LiGeBO4 in I-4
functional: DFT-PBE
crystal density: 3.54 g/cm^3
decomposition energy (negative if stable): -21 meV atom⁻¹
energy of cohesion: 5.52 eV per atom

LuUAl4 in F-43m, No. 216
functional: DFT-PBE
crystal density: 7.31 g/cm^3
decomposition energy (negative if stable): 112 meV atom⁻¹
energy of cohesion: 4.26 eV per atom
Fermi-level density of states: 1.25 per eV per atom

TiIrO4 in Cmmm, No. 65
functional: DFT (r2SCAN)
crystal density: 7.94 g/cm^3
decomposition energy (negative if stable): 72 meV atom⁻¹
energy of cohesion: 5.93 eV per atom
Fermi-level density of states: 0.38 per eV per atom

NiThTe in Pnma, No. 62
functional: r²SCAN+rVV10
crystal density: 10.10 g/cm^3
decomposition energy (negative if stable): 57 meV atom⁻¹
energy of cohesion: 5.49 eV per atom
Fermi-level density of states: 0.27 per eV per atom

Ra4CuO5 in I4/m
functional: r²SCAN+rVV10
crystal density: 8.83 g/cm^3
decomposition energy (negative if stable): 261 meV atom⁻¹
energy of cohesion: 4.54 eV per atom

MgNi3 in Pm-3m, No. 221
functional: DFT (r2SCAN)
crystal density: 7.09 g/cm^3
decomposition energy (negative if stable): 98 meV atom⁻¹
energy of cohesion: 3.94 eV per atom
Fermi-level density of states: 0.71 per eV per atom

LaWBO6 in P2_1, No. 4
functional: DFT-PBE
crystal density: 6.03 g/cm^3
decomposition energy (negative if stable): 11 meV atom⁻¹
energy of cohesion: 6.87 eV per atom

Co3(P2O7)2 in P21/c
functional: r²SCAN+U
crystal density: 3.62 g/cm^3
decomposition energy (negative if stable): 41 meV atom⁻¹